* Ga6AlP2As5 (Cm), Si substituting for Ga (site 6 of 6), 1 in 12: HSE06 hybrid DFT (remark: doubtful) energy of substitution 1.86 eV
* InAl<sub>2</sub>C (P6<sub>3</sub>/mmc), point defect Ga<sub>In</sub>, substitution level 1/8: WC (remark: doubtful: it includes the strain energy of another functional's geometry) energy of substitution -0.12 eV
* Hf<sub>2</sub>TiNbSi<sub>8</sub> (Pm), point defect Zr<sub>Hf</sub> (site 1 of 2), substitution level 1/4: HSE06 hybrid DFT energy of substitution -0.36 eV
* 2H-SnS<sub>2</sub>, vanadium substitutional on Sn, substitution level 1/9: MACE-MPA-0+D3(BJ) (machine-learned potential) energy of substitution -0.64 eV